A surface Y atom (bonded to 5 O, and to Cl of the adsorbate; 1.1 Å below the adsorbate-free surface's top heavy atom) beside reacted MoO2Cl2 (split into ClMoO2 (on O and Y) and Cl (on Y)) on clean bixbyite Y2O3(111) surface (adsorbed at an areal density of 0.52/nm²) was studied in PBEsol ΔSCF on r2SCAN+rVV10 geometries (remark: its lab check passed, but had no case like this; its calibration, in a metal, may not carry over; other products may be lower; less sure for a transition metal in a compound), where its Y 3d5/2 core ionization energy (relative to the vacuum level of the surface with no adsorbate, calibrated using one experimental peak) equals 161.37 eV. Within PBEsol ΔSCF on r2SCAN+rVV10 geometries, a Y atom (bonded to 15 C, and to O of the surface) of intact adsorbed YCp3 on OH-terminated α-cristobalite SiO2(101) bearing 4.9 single Si–OH groups per square nanometer (adsorbed at an areal density of 0.61/nm²) (remark: its lab check passed, but had no case like this; its calibration, in a metal, may not carry over; less sure for a transition metal in a compound) is found to have an Y 3d5/2 core ionization energy (relative to the vacuum level of the surface with no adsorbate, calibrated using one experimental peak) of 161.96 eV. A Y atom (bonded to 15 C) of gaseous tris(methylcyclopentadienyl)yttrium (Y(MeCp)3) (isolated molecule) was studied in PBEsol ΔSCF on r2SCAN+rVV10 geometries (remark: its lab check passed, but lacked some of these elements; its calibration, in a metal, may not carry over; less sure for a transition metal in a compound), where its Y 3d5/2 BE (vs. E_vac, one-point calibration to experiment) equals 162.23 eV. A Y atom (bonded to 6 N and 3 C) of gaseous tris(N,N'-diisopropylformamidinato)yttrium (Y(iPr-fmd)3) (isolated molecule) was studied in r2SCAN ΔSCF on r2SCAN+rVV10 geometries (remark: its lab check passed, but lacked some of these elements; its calibration, in a metal, may not carry over; less sure for a transition metal in a compound), where its Y 3d5/2 BE (vs. E_vac, one-point calibration to experiment) equals 162.21 eV. Within PBEsol ΔSCF on r2SCAN+rVV10 geometries, a Y atom (bonded to 15 C) of gaseous tris(cyclopentadienyl)yttrium (YCp3) (isolated molecular species) (remark: its lab check passed, but lacked some of these elements; its calibration, in a metal, may not carry over; less sure for a transition metal in a compound) is found to have an Y 3d5/2 BE (vs. E_vac, one-point calibration to experiment) of 162.54 eV.